Calculated properties

crystal	space group	case	functional	remark	DOS at EF [states/(eV atom)]
HfAl3	I4/mmm, no. 139	unsupported 2.88-nm-thick nanosheet with (001) faces, made, D0_22, 13-layer slab with Al termination on both sides	r²SCAN	-	0.319
amorphous-phase Ru30Si45N25	-	melted and then quenched	LDA on PBEsol geometries	a learned potential made the glass	0.28
ScAl3	Pm-3m, no. 221	random distribution of In on the Al sublattice, 25.0 defects per 100 lattice sites, i.e. 33% of the Al sublattice	r2SCAN on PBEsol geometries	-	0.33
W	Im-3m, no. 229	random distribution of Zr on the W sublattice, c = 12.0/100 per lattice site	r2SCAN on PBEsol geometries	-	0.38
amorphous-phase W54B36N10	-	melted and then quenched	GGA-PBEsol	some light atoms bonded to each other; a learned potential made the glass	0.40
Ta2N	P-3m1, no. 164	unsupported 0.49-nm-thick nanosheet with (0001) faces, made, slab of 3 atomic layers cleaved to leave Ta 1.26 Å above the underlying N plane on each face	PBEsol on rescaled r2SCAN geometries	-	0.465
Cu	Fm-3m, no. 225	random distribution of As on the Cu sublattice, c = 2.9/100 per lattice site	r2SCAN on PBEsol geometries	-	0.28
RhSi	P213, no. 198	freestanding NW (wire axis ∥ [100], D = 1.69 nm), 82 atoms per unit cell, composition Rh41Si41	RPBE on rescaled r2SCAN geometries	partly reconstructed from the ideal cut	0.370